BaGaTeO₆ (P3̄1c) was studied in r2SCAN, where its states at Fermi level with spin-orbit coupling equals 0.69 per eV per atom.

Within r2SCAN+rVV10, Hg₃TeS₂ (Cc) is found to have a states at Fermi level with spin-orbit coupling of 0.001 per eV per atom.

InTeSe3 (P21/m) was studied in r2SCAN+rVV10, where its states at Fermi level with spin-orbit coupling equals 0.11 per eV per atom.

Within r2SCAN, Pt₂AlCrO₈ (Immm) is found to have a states at Fermi level with spin-orbit coupling of 0.31 per eV per atom and a cohesive energy with spin-orbit coupling of 4.90 eV/atom.

Within r2SCAN, TiTa₂C₃ (Immm) is found to have a states at Fermi level with spin-orbit coupling of 0.29 per eV per atom and a cohesive energy with spin-orbit coupling of 7.93 eV/atom.

uranium trisilicide (USi₃) (Pm3̄m) was studied in r2SCAN, where its states at Fermi level with spin-orbit coupling equals 0.72 per eV per atom.

Ge₃Te₂Se (P3̄m1) was studied in r2SCAN+rVV10, where its states at Fermi level with spin-orbit coupling equals 0.002 per eV per atom.

Within r2SCAN+rVV10, Ag2TeS (Cmc21) is found to have a states at Fermi level with spin-orbit coupling of 0.10 per eV per atom.

Sr₃AgPtO₆ (R3̄c) was studied in r2SCAN, where its states at Fermi level with spin-orbit coupling equals 0.44 per eV per atom.

thiospinel CuIr₂S₄ (Fd3̄m) was studied in r2SCAN, where its states at Fermi level with spin-orbit coupling equals 0.58 per eV per atom and its cohesive energy with spin-orbit coupling equals 4.56 eV/atom.

Ba₃BiO₆ (P2₁/c) was studied in r2SCAN, where its states at Fermi level with spin-orbit coupling equals 0.40 per eV per atom.

fluorite protactinium dioxide was studied in r2SCAN, where its states at Fermi level with spin-orbit coupling equals 0.87 per eV per atom.